DFT results

| compound | space group | case | method | remark | result | expt. |
|---|---|---|---|---|---|---|
| Ag1 Na3 Se2 | Ibam | - | r2SCAN | - | E$_{form}$ of the lowest-energy stoichiometric antisite pair 0.47 eV | - |
| Y3RhGa3 | C2/m | neutral Ga vacancy | r2SCAN | - | change in total supercell magnetisation on introducing a vacancy 0.00 μB | - |
| As3 Ge1 K5 | Pnma | - | r2SCAN | - | mean atomic volume 33.2 Å3/atom | - |
| titanium disulfide (TiS$_2$) | R$\bar{3}$m | Zr interstitial defect | a hydrogen-like model (on r²SCAN+rVV10's band mass) | a hydrogen-like estimate | E$_C$ − E$_D$ (HSE06) 0.00 eV; HSE06-calculated depth ΔE of the deepest defect level from the closer of E$_c$ and E$_v$ 0.06 eV | - |
| Al1 In1 S4 Zn1 | I$\bar{4}$ | - | r²SCAN's harmonic phonons, and in part a learned potential's expansion of a structure that it relaxed and DFT didn't | - | zero-point renormalisation (ZPR) of the bandgap using r2SCAN phonons -175 meV; band-gap shift ΔE$_g$ at 300 K from the static-lattice value, using r2SCAN phonons -354 meV; band gap temperature coefficient near 300 K (r2SCAN phonons) -0.878 meV/K | - |
| SrAu11Ga | C2/m | - | r2SCAN | - | total magnetic moment per atom 0.00 μB/atom | - |
| Ag3 Ca1 In2 | C2/m | - | r²SCAN, harmonic | - | lowest optical phonon frequency ω$_{opt}$(Γ) in r2SCAN (< 0 if imaginary) 23 1/cm; r2SCAN maximum zone-center phonon frequency without the nonanalytic correction 174 1/cm; min. cell-doubling phonon freq. (r2SCAN, imaginary as negative) 8 1/cm; r2SCAN imaginary soft-mode frequency (most negative value, 0 if none) 0 1/cm; maximum phonon wavenumber at the r2SCAN level 175 1/cm; centre of gravity of the r²SCAN vibrational density of states 101 1/cm | - |
| In2 Pb1 S4 | C2/m | - | a search for surface states (r²SCAN) | a narrow gap among heavy atoms, without spin-orbit coupling | computed surface electronic gap from a semilocal exchange-correlation functional 1.12 eV | - |
| BaPd3S4 | Pm-3n | neutral Pd vacancy, Pd-rich | r²SCAN+rVV10 | - | defect formation enthalpy ΔH$_f$ 2.30 eV | - |
| Dy2 Ir2 Sn1 | P4/mbm | (301)-oriented surface | r2SCAN | perhaps lowered by a distortion | surface energy γ 1.19 J/m2 | - |
| Al1 C1 Ta2 | P6$_3$/mmc | (10$\bar{1}$0)-oriented surface | LDA | - | work function Φ 4.29 eV | - |
| As4 Be1 Mg1 Sn2 | I$\bar{4}$2m | (102)-oriented surface | r²SCAN+rVV10 | - | ionization potential (IP) 5.35 eV | - |
| Mg5 Sc6 Sn1 | Cmmm | - | r2SCAN | - | shear elastic modulus 32 GPa; Young modulus 80 GPa | - |
| perovskite calcium stannate | - | - | DD-RSH-CAM with spin-orbit coupling | - | computed band gap E$_g$ 5.49 eV | optical gap 4.44 eV (perovskite) |
| As16 Be15 Mg1 P16 Si16 | P1 | - | r²SCANh | - | total magnetic moment per atom 0.00 μB/atom | - |
| Co1 Te2 Th3 | Cmcm | - | r2SCAN | the magnetic order is undecided | total magnetic moment per atom 0.00 μB/atom | - |